* amorphous InGaZnO₄, O atom (bonded to 2 In, 1 Ga and 1 Zn; 3.75 Å from the defect) at an O vacancy holding one H (charge +1; as H on metal; the missing O was bonded to 1 In, 1 Ga and 1 Zn; nearest metals In at 1.9 Å, Ga at 2.3 Å, Zn at 2.4 Å, In at 2.8 Å and In at 3.4 Å): r2SCAN (remark: not checked against measurements; a learned potential made the glass; without the cell's charged background, about 0.2 eV higher per unit of positive charge; with the core hole its sign may differ) initial-state O 1s binding-energy shift (relative to its element's mean in the defect-free film) 0.60 eV, initial-state O 1s binding-energy shift (relative to the same atom without the defect) 0.41 eV
* a-In-Ga-O (cation ratio In:Ga = 3:1), O atom (bonded to 2 In and 1 Ga; 2.90 Å from the defect) at interstitial H (charge +1; as a hydroxyl; nearest metals Ga at 2.5 Å, In at 2.7 Å, Ga at 2.9 Å, Ga at 3.2 Å and In at 3.2 Å): r2SCAN (remark: not checked against measurements; a learned potential made the glass; without the cell's charged background, about 0.2 eV higher per unit of positive charge; with the core hole its sign may differ) initial-state O 1s binding-energy shift (relative to its element's mean in the defect-free film) 0.19 eV, initial-state O 1s binding-energy shift (relative to the same atom without the defect) 0.36 eV
* amorphous multicomponent oxide with In, Ga and Zn cations in a mole ratio of 10:1:1, O atom (bonded to 3 In; 2.55 Å from the defect) at an O vacancy (charge +2; the missing O was bonded to 3 In; nearest metals In at 2.3 Å, In at 2.3 Å, In at 2.5 Å, In at 3.1 Å and In at 3.2 Å): r2SCAN (remark: not checked against measurements; a learned potential made the glass; without the cell's charged background, about 0.2 eV higher per unit of positive charge; with the core hole its sign may differ) initial-state O 1s binding-energy shift (relative to its element's mean in the defect-free film) 0.39 eV, initial-state O 1s binding-energy shift (relative to the same atom without the defect) 0.29 eV
* amorphous multicomponent oxide with In, Ga and Zn cations in a mole ratio of 1:3:2, O atom (bonded to 2 Ga and 1 Zn; 3.62 Å from the defect) (the lower in shift of 2 such) at interstitial H (charge -1; as a hydroxyl; nearest metals Ga at 2.4 Å, Zn at 2.6 Å, In at 2.9 Å, Zn at 3.0 Å and Zn at 3.0 Å): r2SCAN (remark: not checked against measurements; a learned potential made the glass; metals trap two of the electrons, and in HSE06 such forms are almost never as stable as charge +1; includes a lasting rearrangement of the glass; without the cell's charged background, about 0.2 eV higher per unit of positive charge; with the core hole its sign may differ) initial-state O 1s binding-energy shift (relative to its element's mean in the defect-free film) -0.36 eV, initial-state O 1s binding-energy shift (relative to the same atom without the defect) -0.22 eV
* amorphous In-Ga-Zn oxide (In:Ga:Zn = 3:1:1), O atom (bonded to 4 In; 3.75 Å from the defect) at an O vacancy (charge 0; the missing O was bonded to 2 In and 1 Zn; nearest metals In at 2.0 Å, Zn at 2.1 Å, In at 2.6 Å, In at 2.7 Å and Ga at 3.4 Å): r2SCAN (remark: not checked against measurements; a learned potential made the glass; it may ionize in a larger cell; with the core hole its sign may differ) initial-state O 1s binding-energy shift (relative to its element's mean in the defect-free film) 0.44 eV, initial-state O 1s binding-energy shift (relative to the same atom without the defect) -0.09 eV
* amorphous In-Zn oxide (In:Zn = 1:1), O atom (bonded to 1 In and 3 Zn; 3.68 Å from the defect) at interstitial H (charge -1; as a hydroxyl; nearest metals Zn at 2.0 Å, In at 2.4 Å, In at 2.7 Å, In at 2.7 Å and In at 3.0 Å): r2SCAN (remark: not checked against measurements; a learned potential made the glass; metals trap two of the electrons, and in HSE06 such forms are almost never as stable as charge +1; without the cell's charged background, about 0.2 eV higher per unit of positive charge; with the core hole its sign may differ) initial-state O 1s binding-energy shift (relative to its element's mean in the defect-free film) 0.22 eV, initial-state O 1s binding-energy shift (relative to the same atom without the defect) 0.08 eV
* amorphous In-Zn oxide (In:Zn = 1:3), O atom (bonded to 1 In and 3 Zn; 3.65 Å from the defect) at interstitial H (charge -1; as a hydroxyl; nearest metals Zn at 2.3 Å, Zn at 2.3 Å, Zn at 2.4 Å, Zn at 2.5 Å and Zn at 2.7 Å): r2SCAN (remark: not checked against measurements; a learned potential made the glass; it may ionize in a larger cell; metals trap two of the electrons, and in HSE06 such forms are almost never as stable as charge +1; includes a lasting rearrangement of the glass; without the cell's charged background, about 0.2 eV higher per unit of positive charge; with the core hole its sign may differ) initial-state O 1s binding-energy shift (relative to its element's mean in the defect-free film) 0.27 eV, initial-state O 1s binding-energy shift (relative to the same atom without the defect) 0.08 eV
* amorphous multicomponent oxide with In, Ga and Zn cations in a mole ratio of 1:2:1, O atom (of a hydroxyl; neighbours In at 2.21 Å (which has 6 O), In at 2.25 Å (5 O); H at 0.977 Å; 0.98 Å from the defect) at interstitial H (charge +1; as a hydroxyl; nearest metals Ga at 2.4 Å, In at 2.6 Å, In at 2.7 Å, In at 2.9 Å and In at 3.0 Å): r2SCAN (remark: not checked against measurements; a learned potential made the glass; without the cell's charged background, about 0.2 eV higher per unit of positive charge; with the core hole its sign may differ) initial-state O 1s binding-energy shift (relative to its element's mean in the defect-free film) 0.27 eV, initial-state O 1s binding-energy shift (relative to the same atom without the defect) 0.60 eV
* amorphous In-Zn oxide (In:Zn = 5:1), O atom (neighbours In at 2.07 Å (which has 6 O), In at 2.07 Å (6 O), In at 2.15 Å (6 O)), defect-free, quenched sample 2: r2SCAN (remark: not checked against measurements; a learned potential made the glass) initial-state O 1s binding-energy shift (relative to its element's mean in the defect-free film) -0.23 eV
* amorphous Ga-Zn oxide (Ga:Zn = 1:5), O atom (bonded to 3 Zn; to 4 Zn without the defect; 3.19 Å from the defect) at an O vacancy (charge +2; the missing O was bonded to 4 Zn; nearest metals Zn at 2.4 Å, Zn at 2.5 Å, Zn at 2.5 Å, Zn at 2.7 Å and Zn at 3.6 Å): r2SCAN (remark: not checked against measurements; a learned potential made the glass; without the cell's charged background, about 0.2 eV higher per unit of positive charge; with the core hole its sign may differ) initial-state O 1s binding-energy shift (relative to its element's mean in the defect-free film) 0.07 eV, initial-state O 1s binding-energy shift (relative to the same atom without the defect) 0.07 eV
* amorphous multicomponent oxide with In, Ga and Zn cations in a mole ratio of 2:1:3, O atom (bonded to 3 In and 1 Zn; 2.91 Å from the defect) at interstitial H (charge -1; as a hydroxyl; nearest metals Zn at 2.4 Å, Ga at 2.5 Å, In at 2.7 Å, In at 2.7 Å and In at 2.7 Å): r2SCAN (remark: not checked against measurements; a learned potential made the glass; metals trap two of the electrons, and in HSE06 such forms are almost never as stable as charge +1; includes a lasting rearrangement of the glass; without the cell's charged background, about 0.2 eV higher per unit of positive charge; with the core hole its sign may differ) initial-state O 1s binding-energy shift (relative to its element's mean in the defect-free film) -0.07 eV, initial-state O 1s binding-energy shift (relative to the same atom without the defect) 0.04 eV
* amorphous multicomponent oxide with In, Ga and Zn cations in a mole ratio of 3:2:1, O atom (bonded to 1 In and 2 Ga; 2.70 Å from the defect) at an O vacancy (charge 0; the missing O was bonded to 2 In and 2 Ga; nearest metals In at 1.9 Å, Ga at 2.2 Å, In at 2.3 Å, Ga at 2.4 Å and In at 2.9 Å): r2SCAN (remark: not checked against measurements; a learned potential made the glass; with the core hole its sign may differ) initial-state O 1s binding-energy shift (relative to its element's mean in the defect-free film) 0.15 eV, initial-state O 1s binding-energy shift (relative to the same atom without the defect) 0.27 eV
* amorphous In₂O₃, O atom (bonded to 3 In; 2.71 Å from the defect) at an O vacancy holding two H (charge 0; as two H on metals; the missing O was bonded to 4 In; nearest metals In at 1.8 Å, In at 2.4 Å, In at 2.5 Å, In at 3.1 Å and In at 3.7 Å): r2SCAN (remark: not checked against measurements; a learned potential made the glass; with the core hole its sign may differ) initial-state O 1s binding-energy shift (relative to its element's mean in the defect-free film) 0.24 eV, initial-state O 1s binding-energy shift (relative to the same atom without the defect) 0.55 eV
* amorphous In-Ga-Zn oxide (In:Ga:Zn = 5:1:3), O atom (bonded to 3 In; 2.69 Å from the defect) at an O vacancy (charge 0; the missing O was bonded to 4 In; nearest metals In at 1.8 Å, In at 2.2 Å, In at 2.3 Å, In at 2.5 Å and In at 3.7 Å): r2SCAN (remark: not checked against measurements; a learned potential made the glass; with the core hole its sign may differ) initial-state O 1s binding-energy shift (relative to its element's mean in the defect-free film) -0.28 eV, initial-state O 1s binding-energy shift (relative to the same atom without the defect) 0.30 eV
* a-In-Ga-O (cation ratio In:Ga = 1:1), O atom (bonded to 4 In; 3.54 Å from the defect) at an O vacancy holding one H (charge -1; as H on metal; the missing O was bonded to 4 In; nearest metals In at 2.1 Å, In at 2.3 Å, In at 2.3 Å, In at 2.6 Å and Ga at 3.1 Å): r2SCAN (remark: not checked against measurements; a learned potential made the glass; it may ionize in a larger cell; metals trap two of the electrons, and in HSE06 such forms are almost never as stable as charge +1; without the cell's charged background, about 0.2 eV higher per unit of positive charge; with the core hole its sign may differ) initial-state O 1s binding-energy shift (relative to its element's mean in the defect-free film) 0.25 eV, initial-state O 1s binding-energy shift (relative to the same atom without the defect) 0.02 eV
* a-Ga-Zn-O (cation ratio Ga:Zn = 1:1), O atom (bonded to 1 Ga and 2 Zn; 3.47 Å from the defect) at an O vacancy holding two H (charge +2; as one H on metal and a hydroxyl; the missing O was bonded to 2 Ga and 1 Zn; nearest metals Ga at 1.7 Å, Ga at 2.1 Å, Zn at 2.2 Å, Zn at 3.3 Å and Zn at 3.5 Å): r2SCAN (remark: not checked against measurements; a learned potential made the glass; without the cell's charged background, about 0.2 eV higher per unit of positive charge; with the core hole its sign may differ) initial-state O 1s binding-energy shift (relative to its element's mean in the defect-free film) -0.31 eV, initial-state O 1s binding-energy shift (relative to the same atom without the defect) 0.10 eV